DFT results

compound; symmetry; case; theory; result
K3BAs2; No. 15; O replacing As (O_As), at the allowed chemical potentials that minimize its formation energy; r2SCAN+rVV10 with HSE06 band edges; "charge-state +1 formation energy (E_F at the VB maximum) -0.25 eV; charge-state 0 formation energy (E_F at the VB maximum) 1.46 eV; charge-state -1 formation energy (E_F at the VB maximum) 3.39 eV"
Zr3Se (001); No. 86; terminated by Se (out of ZrSe) over Zr (out of ZrSe) and Zr; r2SCAN meta-GGA; surface energy γ 1.52 J/m^2